SiCl₃ loss from the ring (cyclo[CH(SiCl₃)CHCHCHCH]* → (Cp)* + SiCl₃*) on the Si-terminated (011) face of PtSi with axes b < a < c; r²SCAN+rVV10//rev-vdW-DF2 (remark: not checked against measurements); ΔE of reaction with adsorbates at infinite separation -0.05 eV
interstitial H in amorphous InGaZnO4 of low density (5.24 g/cm³), charge -1, with H bonded to Ga at 1.56 Å, Zn at 2.13 Å, and 2.55 Å from the nearest O; DFT (r2SCAN) (remark: a learned potential made the glass; this method's wavenumbers just missed their lab check); largest harmonic wavenumber of the hydrogen vibrations 1919 cm⁻¹; Bader charge on H -0.43 e
3C-SiC, vacant C site next to N on the C site (Va_C–N_C), 3C polytype, charge 0, spin 1/2, about Cs symmetry, nucleus: N with 3 Si at 1.79 to 1.80 Å, part of the defect, 3.63 Å from the atom with the most spin; r²SCAN on HSE06 geometries; ¹⁴N quadrupole coupling constant e²qQ/h -2.00 MHz; net unpaired spin inside the atomic Voronoi polyhedron -0.005 electrons
the reaction SiF2CH3* → CH3* + SiF2* on Ni/Si-terminated NiSi(111); harmonic transition-state theory on rev-vdW-DF2 (remark: this method missed its lab check on barriers; a stray imaginary mode, so a lower structure may lie near); log10(k_f/s⁻¹) at 200 °C 3.5; log10(k_f/s⁻¹) at 300 °C 5.1; log10(k_f/s⁻¹) at 400 °C 6.2; log10 of the site-normalized backward rate constant in s⁻¹ at unit coverages, 300 °C 1.8
Al substituting for Co at the coincidence interface of Si-terminated CoSi2(111) with Ti(0001), one solute atom per 0.86 nm², matched at 7:12 surface cells, rotated by 10.9°, Ti strained by -2.2% and -2.2%; RPBE (remark: the same calculation in r2SCAN missed its lab check; an idealized interface, with no sites tried inside the Ti; the partner has distorted; the fracture surfaces are metastable; the interface was relaxed in a higher electronic state; the conductor would break within itself first); effect of solute on work of separation, per solute atom, Rice-Wang (positive = cohesion-enhancing, negative = embrittling), Ti-side fracture surface carrying the solute -1.17 eV
zirconium nitride ZrN (#225), Sn diffusing by the vacancy mechanism, on N's site, paired with a vacancy of N; PBEsol on r²SCAN geometries (remark: not checked against measurements; activation energies built on it missed their lab check); activation energy for migration in three dimensions 3.20 eV; highest transition-state energy among the impurity hops, referenced to the ground-state impurity–vacancy complex 2.42 eV
gas-phase reaction SiMe3(NHMe) → SiHMe3 + HN=CH2; ωB97M(2)//PBE0-D3(BJ) (remark: not checked against measurements); ΔH‡ (298 K), one step 341.4 kJ mol⁻¹
monoclinic Ga₂O₃, As on the O site (As_O), threefold (two tetrahedral Ga neighbors) O site, charge +1, no free-carrier scattering, 1e20 defects/cm³; r²SCAN + T-matrix and Boltzmann transport (remark: this method missed its lab check on dopants that give free carriers; the defect's scattering is probably a little low); average rate of phonon scattering by defects at 1.5 THz 4.7 ns⁻¹; average rate of phonon scattering by defects at 2 THz 98 ns⁻¹; average rate of phonon scattering by defects at 3 THz 120 ns⁻¹; average rate of phonon scattering by defects at 4 THz 120 ns⁻¹; average rate of phonon scattering by defects at 6 THz 110 ns⁻¹
aqueous [In(C₂F₃O₂)(H₂O)₅]²⁺ ion, octahedral, singlet, ligand bound by 1 carboxyl O; ligand, in any protonation state: trifluoroacetate; B3LYP-D4/C-PCM with 12 explicit outer waters; ⟨r(In–O_carboxyl)⟩ 2.207 Å; mean indium–oxygen distance for inner-sphere water ligands 2.193 Å; no. of H-bonds donated to outer H₂O 9; number of hydrogen bonds donated to the solute by outer-shell water molecules 1
amorphous Si₃N₄ with NH₂ and NH surface densities of 4.3 and 4.3 nm⁻², etch step (*N)SiF3 + HCl(g) → *NH + SiClF3(g) (HCl breaking the last Si-N back bond; once the site has reacted with 2 HF), at the Si that starts bonded to F at 1.58, F at 1.58, F at 1.58 and N at 1.67 Å, whose 1.67 Å bond breaks, 1.16 nm² cell; r²SCAN+rVV10 (remark: this method missed its lab check on barriers; its edge-sharing tetrahedra may be unusually reactive; one patch of a glass that a learned potential made; one site of one small amorphous model; the surface is metastable, as it has a lower form); intrinsic activation barrier (referenced to the adsorbed reactants) 0.62 eV; transition-state energy relative to the separated reactants 0.33 eV; reverse barrier height measured from the adsorbed product state 0.28 eV; overall reaction barrier, taken as the greatest climb from any state to a later one on the energy profile including desorption 0.71 eV
Al (#225), decohesion at a (111) layer of interstitial helium atoms, 3.63 He per nm² or 1 per 4 primitive cells of the plane, neutral cell, cut between atomic planes 2.30 Å apart; DFT (r2SCAN) (remark: the guests by themselves already part the crystal); traction at a rigid opening displacement of 0.25 Å 2.28 GPa; traction at a rigid opening displacement of 0.45 Å 2.97 GPa; traction at a rigid opening displacement of 0.65 Å 3.24 GPa; traction at a rigid opening displacement of 0.72 Å 3.26 GPa; traction at a rigid opening displacement of 0.9 Å 3.16 GPa; traction at a rigid opening displacement of 1.4 Å 2.29 GPa
amorphous Ta₂O₅ film surface with an areal OH density of 4.7/nm², reaction HfCp(NMe2)3 → Hf(C5H5)(NMe2)2* + NMe2* (HfCp(NMe2)3 = (cyclopentadienyl)tris(dimethylamido)hafnium), 1.27 nm² cell, gas at 10 Pa; transition-state theory on r²SCAN+rVV10 (remark: this method missed its lab check on sticking probabilities; one patch of a glass that a learned potential made; the slab has a lower form; with estimated vibrations); log10 of the attempt frequency for reaction from the adsorbed state in s⁻¹ at 250 °C 13.1; decadic logarithm of the rate coefficient in s⁻¹ for reaction out of the adsorbed state at 250 °C 9.3
the reaction CH3CCH* → CH2CCH* + H* on Cu(111); harmonic transition-state theory on r²SCAN+rVV10//rev-vdW-DF2 (remark: the same calculation in rev-vdW-DF2 missed its lab check on barriers); log10(k_f/s⁻¹) at 200 °C -0.2; log10(k_f/s⁻¹) at 300 °C 2.1; log10(k_f/s⁻¹) at 400 °C 3.7; log10 of the site-normalized backward rate constant in s⁻¹ at unit coverages, 300 °C 6.6; log₁₀ of the surface reaction probability per collision from the gas phase at 300 °C -0.1
bond scission in NH₂* giving NH* + H* on Si-terminated tetragonal MoSi₂(112) after adsorption of an additional 16.9 Si atoms nm⁻², 1.24 nm² cell; optB88-vdW//rev-vdW-DF2 (remark: the same calculation in rev-vdW-DF2 missed its lab check on clean surfaces' barriers; the surface itself rearranges; the layer rearranges into a lower form than its reference; the layer has a lower arrangement that the search missed); reverse barrier referenced to the products adsorbed separately 2.15 eV
TiN(001)/m-HfO₂(010)/TiN(001) stack with 3.7 extra O atoms per nm², Ti atom (bonded to 1 O at 1.92 Å, 4 N at 1.94 to 2.13 Å and 1 F at 2.33 Å; bonded to the added F; in the electrode's outer plane) at F on N's site (in the electrode's outer plane) in a stack; LAK ΔSCF on r²SCAN geometries (remark: atoms' shifts narrowly missed their lab check; one small model of the interface); ΔBE (Ti 2p, same atom, with defect minus without) -0.20 eV
bare Ru(0001), bis(ethylcyclopentadienyl)ruthenium adsorbed on a full inhibitor layer of ethanol (bound by EtOH → C2H5O* + ½ H2; 5.7 per nm²), less one molecule per cell,, 1.57 nm² cell; transition-state theory on r²SCAN+rVV10 (remark: not checked against measurements; with estimated vibrations); activation energy for molecular desorption from the Arrhenius equation at 250 °C 0.60 eV; log10(A_des / s⁻¹) for molecular desorption at 250 °C 18.2; log10 of the rate coefficient for molecular desorption in s⁻¹ at 150 °C 11.1; log10 of the rate coefficient for molecular desorption in s⁻¹ at 250 °C 12.5
Si, F in an interstitial position next to a single vacancy (Fᵢ–Va_Si), charge 0, spin 1/2, about Cs symmetry, nucleus: Si with 3 Si at 2.35 to 2.48 Å, 3.84 Å from the atom with the most spin, mean of 2 alike; PBEsol on HSE06 geometries; net unpaired spin inside the atomic Voronoi polyhedron 0.026 electrons
pseudomorphic Zn on monolayer MoS2; r²SCAN+rVV10; biaxial misfit strain relative to the film's own hcp (0001) plane (tensile positive) 22.3 %; lattice mismatch strain of the film against fcc (111) at the same volume per atom (positive if the film is stretched) 16.6 %
the reaction BH3* + I* → BH2* + HI* on Mo(321); r²SCAN+rVV10//rev-vdW-DF2 (remark: not checked against measurements); ΔE of reaction with adsorbates at infinite separation 2.01 eV
hydroxylated monoclinic HfO2(-111), with 2.3 terminal OH and 2.3 bridging OH per nm², Ru atom (bonded to 10 C) of intact adsorbed (2,4-dimethylpentadienyl)(ethylcyclopentadienyl)ruthenium, coverage 0.76 per nm²; HSE06 ΔSCF on r²SCAN+rVV10 geometries (remark: not checked against measurements; less sure for a transition metal in a compound); core-level Ru 3d5/2 binding-energy shift (relative to Ru bonded to 10 C in gaseous Ru(EtCp)(dmpd)) 0.03 eV
α-cristobalite SiO2(101) with 4.9 single silanols per nm², band of the Si-O stretch of OH bonded to Si (mixed with the motion of the slab's own bonds; the 3rd highest in wavenumber of 3 such; one mode per cell) at the reacting site after the step O-H* + Si(nPr)(OMe)3 → O-Si(nPr)(OMe)2* + MeOH, 1.6 nm² cell; DFT-PBEsol (remark: such values missed their lab check in r2SCAN+rVV10; the product may have lower forms); wave number (harmonic) 891 cm⁻¹
amorphous Al₂O₃ film surface with an areal OH density of 7.2/nm², reaction WF6 → WF5* + F* at a full inhibitor layer of bis(dimethylamino)dimethylsilane (bound by SiMe2(NMe2)2 + H* → SiC4H12N* + C2H7N; 1.8 per nm²), less one molecule per cell,, 1.11 nm² cell, gas at 10 Pa; transition-state theory on HSE06-D3(BJ)//r²SCAN+rVV10 (remark: not checked against measurements; from a constrained structure, not a true saddle; one patch of a glass that a learned potential made; other bonds change too; the product can fall back, so it assumes a further step that takes 1 s; the slab has a lower form; the top may be a constrained point on the way into the layer; with estimated vibrations); log10(net TOF / s⁻¹) at 250 °C, without competing reactions 1.6; log10(net TOF / s⁻¹) at 400 °C, without competing reactions 1.0; log10(net TOF / s⁻¹) at 550 °C, without competing reactions -0.9
gaseous Ir(acac)(C2H4), name: (acetylacetonato)(ethylene)iridium; ωB97M-V//ωB97X-D3(BJ) (remark: not checked against measurements); vertical IP 6.89 eV; adiabatic ionization energy 6.79 eV; EA_v 0.34 eV; adiabatic EA 1.24 eV; negative-ion vertical detachment energy 1.77 eV
vapor-phase elimination of atomic H from Zr(O)H to give ZrO; ωB97M-V//ωB97X-D3(BJ) (remark: not checked against measurements; a ground state's spin is unsure; spin-contaminated); bond dissociation energy at 0 K 2.77 eV